Computed values

According to r²SCAN+rVV10, an Al atom (in C2H4Al; bonded to 2 C, and to 2 O of the surface) of the adsorbed product of the step O-AlEt2* → O-Al(CH2CH2)* + C2H6 (earlier: AlEt3 monomer binds at O-H and loses Et as C2H6) on OH-terminated α-cristobalite SiO$_{2}$(101) bearing 4.9 single Si–OH groups per square nanometer (coverage 0.61 per nm²) (remark: the product may have lower forms) has a d$_{min}$(Al–C) of 1.89 Å, a distance from Al to its farthest bonded C neighbor of 1.93 Å, a closest Al–O contact distance to the surface of 1.71 Å, a maximum Al–O bond distance to the substrate of 1.95 Å and a vertical position with respect to the top non-H surface atom prior to adsorption of 0.8 Å.
At the r²SCAN+rVV10 level, an Al atom (bonded to 3 C, and to O of the surface) of intact adsorbed AlEt3 on non-crystalline HfO$_{2}$ carrying 6.7 fluorine atoms per nm² of surface (coverage 0.84 per nm²) (remark: one small patch, and a learned potential made the glass; the surface is metastable, as it has a lower form) shows a d$_{min}$(Al–C) of 1.96 Å, a distance from Al to its farthest bonded C neighbor of 2.05 Å, an Al(adsorbate)-O(surface) bond distance of 1.89 Å and a vertical position with respect to the top non-H surface atom prior to adsorption of -1.2 Å.